Simulation summary

r2SCAN predicts that an O vacancy near the interface of nitrided SiO2 on 4H-SiC(11-20) (at a depth of 4.6 Å in amorphous SiO2 from interface 1, 2-fold coordinated by Si) (remark: one site in one model; one charge is only metastable; the same calculation in HSE06 missed its lab check) has an Et − Ev (+2/0), 4H-SiC of -0.49 eV and an Et − Ev (+1/0), 4H-SiC of -1.59 eV.